DFT results

reaction Ru(EtCp)(dmpd)* → Ru(cyclo[C(CHCH3)CHCHCHCH])(dmpd)* + H* on Ru(0001) precovered with 1.3 (EtCp) per nm², 1.59 nm² cell, dmpd: 2,4-dimethylpentadienyl by optB88-vdW//rev-vdW-DF2 (remark: the same calculation in rev-vdW-DF2 missed its lab check on clean surfaces' barriers) → E_a from the adsorbed reactant 0.57 eV, difference in gas-referenced transition-state energy between the covered and clean surfaces (covered − clean) 0.33 eV
reaction MoCp(CO)(NO)* → MoCp(CO)* + NO* on Mo(111) by r²SCAN+rVV10//rev-vdW-DF2 (remark: the same calculation in rev-vdW-DF2 missed its lab check; the saddle has no imaginary mode on a rigid slab) → E_a from the adsorbed reactant 0.25 eV